First-principles data

- otherwise clean Ge(001)-2×1, reaction SiH2* → SiH* + H* (decomposition of an adsorbed fragment; the group's H moves to a surface Ge atom that is bonded to its site) bridging neighbouring atoms of two dimers in one row (Ge and Ge), 2.56 nm² cell: transition-state theory on HSE06-D3(BJ)//r²SCAN+rVV10 (remark: r2SCAN+rVV10 missed its lab check on barriers) lg(k/s⁻¹) at 300 °C 3.4, lg(k/s⁻¹) at 400 °C 4.9, lg(k/s⁻¹) at 500 °C 6.0
- surface obtained from bare a-Al$_2$O$_3$ by exchanging 7.2 O per nm² for 2 Cl apiece, reaction O(surface) + 2 HCl(g) → 2 Cl(surface) + H2O(g), surface area of 1.11 nm² per cell: RPBE//r²SCAN+rVV10 (remark: not checked against measurements; a rebuilt layer, which a real surface needn't reach; one patch of a glass that a learned potential made) mean energy change of the reaction on going from zero to this coverage -0.38 eV, interval-averaged reaction energy (coverage from 5.4/nm² to the current coverage) -0.13 eV
- the gas-phase dissociative ionization e⁻ + FeCl2(CO)3 → FeCl(CO)3 + Cl⁺ + 2 e⁻: B2GP-PLYP-D3(BJ)//ωB97X-D3(BJ) (remark: not checked against measurements; a ground state's spin is unsure) thermochemical threshold at 0 K 15.01 eV
- amorphous In-Ga-Zn oxide (In:Ga:Zn = 5:1:3), O atom (bonded to 3 In and 1 Zn; 2.75 Å from the defect) at an O vacancy holding two H (charge 0; as two H on metals; the missing O was bonded to 3 In and 1 Zn; nearest metals In at 2.0 Å, In at 2.5 Å, Zn at 2.5 Å, In at 2.7 Å and In at 2.8 Å): HSE06 on r²SCAN geometries (remark: such values missed their lab check; a learned potential made the glass; includes a lasting rearrangement of the glass) ¹⁷O quadrupole coupling C_Q (eQV_zz/h) 3.18 MHz
- gas-phase dissociative ionization e⁻ + SbMe2(NHMe) → SbMe(NHMe)⁺ + CH3 + 2 e⁻: B2GP-PLYP-D3(BJ)//ωB97X-D3(BJ) (remark: not checked against measurements) thermochemical threshold at 0 K 8.85 eV
- reaction SiBr$_2$I$_2$⁺(g, rearranged) → SiBrI$_2$(g) + Br⁺(g): ωB97M-V//ωB97X-D3(BJ) (remark: not checked against measurements) dissociation energy at 0 K 6.00 eV
- gaseous C2F5COF, name: pentafluoropropionyl fluoride: PBE0-D3(BJ)//ωB97X-D3(BJ) IP_vert 12.42 eV, adiabatic ionization energy 11.83 eV
- dissociative attachment process e + AuCl(PH$_3$) → Cl + Au(PH$_3$)⁻ in the gas phase: r²SCAN-D4//ωB97X-D3(BJ) (remark: not checked against measurements) thermochemical threshold at 0 K 3.07 eV
- reaction ReF$_3$(g) + e⁻ → ReF$_2$(g) + F⁻(g): PBE0-D3(BJ)//ωB97X-D3(BJ) (remark: not checked against measurements) thermochemical threshold at 0 K 1.31 eV
- interstitial O in a non-crystalline In-Ga-Zn mixed oxide (In:Ga:Zn = 1:1:2 by moles of metal), site relaxing to an O–O peroxide dimer in the 0 charge state, with neighbors Ga at 1.93 Å and In at 2.19 Å on one end, In at 2.07 Å and Zn at 2.20 Å on the other: HSE06 (relaxed in HSE06) (remark: a learned potential made the glass; not checked against measurements, and a related check on crystals missed; the RPA puts such levels lower in energy; one site in one model) transition level (0/−2) below E$_c$ 0.96 eV
- rock-salt ZrN(001) / bcc Mo(110) junction, stacking from bottom to top, 4:6 coincidence cell, strain ≤ 1.5%, close-packed rows rotated by 11° from one crystal to the next: RPBE (remark: the same calculation in r2SCAN missed its lab check; an idealized interface) work of adhesion (WoA) at the bottom ZrN/top Mo interface 1.83 J m⁻²
- N_Sc defect 0.2 Å beneath the Al/Sc-terminated (111) surface of Al$_3$Sc, off-site relaxation of N: RPBE on rescaled rev-vdW-DF2 geometries (remark: the same calculation in rev-vdW-DF2 missed its lab check on pure metals; run without spin, though it may be magnetic; metastable, as a structure with a displaced host atom lies lower) substitutional incorporation energy (N source: gaseous NH$_3$ minus 3/2 H$_2$, Sc sink: crystalline Sc) 2.44 eV, segregation energy ΔE$_{seg}$ referenced to a like site 4.9 Å beneath the surface (negative values favour this site) -0.26 eV
- gaseous CH2CHNCH2, N$_2$ bath gas at 100 Pa, reactant at 10 Pa: unimolecular rate theory on PBE0-D3(BJ) (remark: the same calculation in ωB97M-V missed its lab check on main-group rates; faster routes may be missing) log10 of the upper limit to the total single-step unimolecular decomposition rate in s⁻¹ at 100 °C -31.8, log10 of the upper limit to the total single-step unimolecular decomposition rate in s⁻¹ at 200 °C -21.2, log10 of the upper limit to the total single-step unimolecular decomposition rate in s⁻¹ at 300 °C -14.5, log10 of the upper limit to the total single-step unimolecular decomposition rate in s⁻¹ at 400 °C -9.8, temperature at which the upper bound on the total single-step unimolecular decomposition rate constant reaches 0.01 s⁻¹ 705 °C
- Cr substitution at W paired with a neighbouring H adatom, free-standing 2D 2H-WSe$_2$: r²SCAN+rVV10 stable charge state at midgap Fermi level 0.00 e
- an O vacancy with added Cl near the interface of amorphous HfO2 on amorphous In2O3, 2.4 Å into the amorphous In2O3 from interface 1: TASK (remark: one site in one model; one charge is only metastable; the glass itself may hold the carrier; includes a wider rearrangement of the stack; the same calculation in HSE06 missed its lab check) (+2/+1) charge transition level above the a-In$_2$O$_3$ VBM -0.29 eV
- amorphous In-Ga oxide (In:Ga = 3:1), O atom (neighbours In at 2.04 Å (which has 6 O), In at 2.07 Å (6 O), In at 2.12 Å (6 O)), defect-free, quenched sample 3, 1 eV broadening, energy scale calibrated to ZnO's measured peak: r²SCAN with half a core hole (remark: such values missed their lab check; a learned potential made the glass) photon energy at which the O K-edge absorption cross section first reaches 0.25 Mb 531.12 eV, center of gravity of the O K-edge absorption from 528 to 548 eV 538.58 eV, oxygen K-edge absorption peak energy (1st of 3 peaks) 533.7 eV, energy of the 2nd of 3 maxima in the oxygen K-edge X-ray absorption spectrum 537.6 eV, O K-edge absorption peak energy (3rd of 3 peaks) 539.8 eV
- the reaction CH3NCH* → CH2NCH* + H* on Si-terminated TaSi2(10-12): RPBE//rev-vdW-DF2 E$_{TS}$ − E$_{IS}$, with the adsorbed reactant as initial state 1.34 eV
- indium(III) phosphide in F$\bar{4}$3m, #216, CTB on (111), rotational twin, 2% biaxial compressive strain in-plane: PBEsol on r²SCAN geometries (remark: not checked against measurements) fault energy per unit area 5.2 mJ/m²
- the gas-phase reaction AlCl2(NEtMe) → AlCl2(NHMe) + C2H4: r²SCAN-D4//PBE0-D3(BJ) (remark: not checked against measurements) H$_{TS}$ − H$_{reactants}$ at 298 K, single step 292.5 kJ/mol
- ZnO (space group P63mc) doped with 1.2×10²¹ cm⁻³ Ga (2.78% of the Zn sublattice), periodic dopants in the neutral charge state, lattice vectors of the r2SCAN-relaxed undoped host: r2SCAN meta-GGA (remark: not checked against measurements) (E$_F$ − E$_{CBM}$)_SOC − (E$_F$ − E$_{CBM}$)_noSOC for the rigid-band pristine host with the same number of electrons 0.001 eV
- Si(100)-(2×1), with one F on each dimer atom, etch step (*Si)CF3 + F2(g) → *SiF + CF4(g) (F2 breaking the last C-Si back bond; once the site has reacted with 2 F2; C in place of the reacting Si atom), 1.18 nm² cell: HSE06-D3(BJ)//r²SCAN+rVV10 (remark: not checked against measurements; may include the relief of strain in an etched pit) E(separated products) − E(separated reactants) -6.77 eV
- pristine W(110), reaction Hf(MeCp)2Me2 → HfC13H15* + H* + H* + CH3* (in which further bonds part too; Hf(MeCp)2Me2 = dimethylbis(methylcyclopentadienyl)hafnium), 1.13 nm² supercell, gas pressure 10 Pa: transition-state theory on r²SCAN+rVV10 (remark: this method missed its lab check on sticking probabilities; a higher saddle may lie on the way; crowded by its periodic images; other bonds change too; with estimated vibrations) log10 of the rate constant of the reverse reaction in s⁻¹ at 250 °C -13.5, log10 of the reactive uptake coefficient at 250 °C 0.0
- non-crystalline In–Ga–Zn oxide with [In]:[Ga]:[Zn] = 2:2:1, O atom (neighbours Ga at 1.87 Å (which has 4 O), Ga at 1.95 Å (5 O), In at 2.16 Å (5 O), Zn at 2.24 Å (6 O)), quenched sample no. 3, free of defects, convolved with a 1 eV broadening function, energies calibrated on the observed peak of ZnO: LAK with a full core hole on r²SCAN geometries (remark: not checked against measurements; a learned potential made the glass) cross section at the 1st of 3 maxima in the O K-edge NEXAFS spectrum 1.25 Mb, maximum cross-section σ$_{max}$ of O K-edge absorption peak 2 of 3 0.76 Mb, photoabsorption cross-section σ at the 3rd of 3 O K-edge peaks 0.37 Mb
- LaF$_3$(0001), reaction La* + 3 F* + 2 SiCl4(g) → La vacancy + LaFCl2(g) + 2 SiFCl3(g) at a top La atom (originally bonded to 9 F), surface area of 1.33 nm² per cell: r²SCAN+rVV10 (remark: this method missed its lab check on which materials etch) ΔE$_{overall}$ per atom removed 5.27 eV